Compound, Space group, Case, Functional, Mean atomic volume [Å^3/atom]
O₃ReS₆W₂, Cmmm, -, GGA-PBEsol, 22.3
GeN₂Tl, P6₃/mmc, under 3 GPa pressure, PET-MAD-S 1.6 (machine-learned potential), 15.6
Cu₂OSe, P4̄m2, -, MACE-MPA-0 (machine-learned potential), 15.4
CGe₃Si₃Sn, Cm, -0.75% (010) biaxial strain, PET-OMAD-S (machine-learned potential), 19.2